Calculated properties

According to r2SCAN ΔSCF, a Ga atom (neighbours O at 1.80, 1.85 and 1.96 Å; H at 1.56 Å; nearest metal Zn at 2.81 Å; 1.56 Å from the defect) at interstitial H (charge -1; as H on metal; nearest metals Ga at 1.6 Å, In at 2.5 Å, In at 2.5 Å, Zn at 2.6 Å and Ga at 2.6 Å) in low-density amorphous InGaZnO4 (5.53 g/cm³) (remark: not checked against measurements; a learned potential made the glass; usually not the lowest form at this charge; without the cell's charged background, about 0.2 eV higher per unit of positive charge) has a Ga 2p core-level binding energy shift relative to the Ga average in the defect-free film of -0.43 eV.